DFT results

- a-In–Ga–Zn–O with cation ratio In:Ga:Zn = 3:1:1, O atom (bonded to 2 In and 1 Ga; 3.63 Å from the defect) at an O vacancy (charge +2; the missing O was bonded to 2 In and 1 Ga; nearest metals Ga at 1.9 Å, In at 2.2 Å, In at 2.2 Å, In at 3.4 Å and In at 3.8 Å): r2SCAN (remark: such values missed their lab check; a learned potential made the glass; includes a lasting rearrangement of the glass) C_Q(¹⁷O) 5.01 MHz, electric field gradient asymmetry parameter 0.47
- a-InGaZnO4 (low density, 5.24 g/cc), O atom (bonded to 1 In and 2 Ga; 3.76 Å from the defect) at interstitial H (charge -1; as a hydroxyl; nearest metals Zn at 2.4 Å, Zn at 2.4 Å, Ga at 2.6 Å, In at 2.9 Å and In at 3.5 Å): r2SCAN (remark: such values missed their lab check; a learned potential made the glass; it may ionize in a larger cell; metals trap two of the electrons, and in HSE06 such forms are almost never as stable as charge +1) C_Q(¹⁷O) 4.96 MHz, electric field gradient asymmetry parameter 0.61
- amorphous In-Ga-Zn oxide (In:Ga:Zn = 1:3:2), O atom (bonded to 3 Ga at 1.84 to 1.89 Å), defect-free, quenched sample 5: LAK on r2SCAN geometries (remark: such values missed their lab check; a learned potential made the glass) C_Q(¹⁷O) 4.96 MHz
- a-In–Ga–Zn–O with cation ratio In:Ga:Zn = 1:1:2, O atom (bonded to 1 In, 1 Ga and 2 Zn; 3.96 Å from the defect) at an O vacancy (charge +2; the missing O was bonded to 1 In, 1 Ga and 2 Zn; nearest metals Zn at 1.7 Å, In at 2.3 Å, Ga at 2.5 Å, Zn at 3.1 Å and Zn at 3.3 Å): r2SCAN (remark: such values missed their lab check; a learned potential made the glass; includes a lasting rearrangement of the glass) C_Q(¹⁷O) 2.63 MHz, electric field gradient asymmetry parameter 0.85
- a-In–Ga–Zn–O with cation ratio In:Ga:Zn = 2:1:1, O atom (bonded to 2 In and 1 Zn at 1.94 to 2.14 Å), quenched structure 4, no defects: LAK on r2SCAN geometries (remark: such values missed their lab check; a learned potential made the glass) C_Q(¹⁷O) 4.94 MHz
- amorphous In-Ga oxide (In:Ga = 1:2), O atom (bonded to 1 In and 2 Ga at 1.83 to 2.11 Å), defect-free, quenched sample 1: r2SCAN (remark: such values missed their lab check; a learned potential made the glass) C_Q(¹⁷O) 4.85 MHz, electric field gradient asymmetry parameter 0.09
- In2O3 (amorphous), O atom (bonded to 4 In; 3.37 Å from the defect) at an O vacancy (charge +2; the missing O was bonded to 3 In; nearest metals In at 2.2 Å, In at 2.4 Å, In at 2.6 Å, In at 3.2 Å and In at 3.6 Å): HSE06 on r2SCAN geometries (remark: such values missed their lab check; a learned potential made the glass) C_Q(¹⁷O) -1.73 MHz
- a-In–Ga–Zn–O with cation ratio In:Ga:Zn = 1:3:6, O atom (bonded to 1 In, 1 Ga and 2 Zn at 1.90 to 2.47 Å), quenched structure 4, no defects: r2SCAN with semicore states (remark: such values missed their lab check; a learned potential made the glass) C_Q(¹⁷O) 1.64 MHz
- amorphous In-Zn oxide (In:Zn = 1:1), O atom (bonded to 1 In and 3 Zn; 3.51 Å from the defect) at interstitial H (charge -1; as a hydroxyl; nearest metals Zn at 2.3 Å, In at 2.5 Å, In at 2.6 Å, In at 2.8 Å and In at 2.8 Å): LAK on r2SCAN geometries (remark: such values missed their lab check; a learned potential made the glass; metals trap two of the electrons, and in HSE06 such forms are almost never as stable as charge +1; includes a lasting rearrangement of the glass) C_Q(¹⁷O) 1.87 MHz
- amorphous In-Ga-Zn oxide (In:Ga:Zn = 4:1:1), O atom (bonded to 2 In and 1 Zn at 1.92 to 2.09 Å), defect-free, quenched sample 2: r2SCAN with semicore states (remark: such values missed their lab check; a learned potential made the glass) C_Q(¹⁷O) 4.24 MHz
- amorphous In-Ga-Zn oxide (In:Ga:Zn = 2:1:2), O atom (bonded to 1 In, 1 Ga and 2 Zn at 1.87 to 2.26 Å), defect-free, quenched sample 4: LAK on r2SCAN geometries (remark: such values missed their lab check; a learned potential made the glass) C_Q(¹⁷O) 2.05 MHz
- a-In–Ga–Zn–O with cation ratio In:Ga:Zn = 5:1:6, O atom (bonded to 3 In and 2 Zn; to 3 In and 1 Zn without the defect; 2.42 Å from the defect) at an O vacancy holding one H (charge +1; as H on metal; the missing O was bonded to 2 In and 2 Zn; nearest metals Zn at 2.0 Å, In at 2.3 Å, Zn at 2.4 Å, In at 2.5 Å and Zn at 2.9 Å): LAK on r2SCAN geometries (remark: such values missed their lab check; a learned potential made the glass) C_Q(¹⁷O) 1.80 MHz
- amorphous In-Zn oxide (In:Zn = 1:3), O atom (bonded to 4 Zn at 1.91 to 2.08 Å), defect-free, quenched sample 3: r2SCAN (remark: such values missed their lab check; a learned potential made the glass) C_Q(¹⁷O) -1.84 MHz, electric field gradient asymmetry parameter 0.39
- amorphous In-Ga-Zn oxide (In:Ga:Zn = 1:2:1), O atom (bonded to 2 Ga and 1 Zn; 2.47 Å from the defect) at an O vacancy holding one H (charge -1; as H on metal; the missing O was bonded to 1 In, 2 Ga and 1 Zn; nearest metals Ga at 1.6 Å, In at 1.8 Å, Ga at 2.1 Å, Zn at 2.6 Å and Zn at 3.6 Å): HSE06 on r2SCAN geometries (remark: such values missed their lab check; a learned potential made the glass; metals trap two of the electrons, and in HSE06 such forms are almost never as stable as charge +1) C_Q(¹⁷O) 5.16 MHz
- amorphous oxide of In and Zn in the atomic ratio 1:2, O atom (bonded to 4 Zn; 3.83 Å from the defect) at interstitial H (charge -1; as a hydroxyl; nearest metals Zn at 2.4 Å, In at 2.4 Å, In at 2.8 Å, Zn at 3.0 Å and In at 3.0 Å): LAK on r2SCAN geometries (remark: such values missed their lab check; a learned potential made the glass; it may ionize in a larger cell; metals trap two of the electrons, and in HSE06 such forms are almost never as stable as charge +1) C_Q(¹⁷O) 3.51 MHz
- amorphous oxide of In and Ga in the atomic ratio 3:1, O atom (bonded to 4 In; to 3 In without the defect; 2.56 Å from the defect) at an O vacancy holding two H (charge 0; as two H on metals; the missing O was bonded to 3 In; nearest metals In at 1.9 Å, In at 2.1 Å, In at 2.1 Å, In at 3.7 Å and In at 3.7 Å): LAK on r2SCAN geometries (remark: such values missed their lab check; a learned potential made the glass) C_Q(¹⁷O) -2.15 MHz